Q: What does HSEsol give for Ni5 V1 [C2/m]?
A: The average DOS within approximately ±0.2 eV of the Fermi level is 0.495 states/eV per atom.

Q: What does PBEsol give for Nb4Ag [I4/m]?
A: The average DOS within approximately ±0.2 eV of the Fermi level is 0.950 states/eV per atom, the Hill shear modulus is 53.02 GPa, the VRH-averaged elastic modulus E is 143.7 GPa, the elastic constant C11 is 233.3 GPa, the elastic constant C12 is 120.5 GPa and the elastic constant C13 is 138.5 GPa.

Task: estimate the PBEsol result for Cu1 In1 Sn1 [R3m].
Answer: average DOS within approximately ±0.2 eV of the Fermi level 0.410 states/eV per atom and Fermi-surface average of v_F 10.76 10⁵ m/s

Q: What does LDA give for HfTi2Se6 [C2/m]?
A: The average DOS within approximately ±0.2 eV of the Fermi level is 0.241 states/eV per atom.